Simulation summary

## Ga2SeTe2, ultrathin sheet, in the unit cell of Sc2SeTe2
LDA results
work function φ: 5.43 eV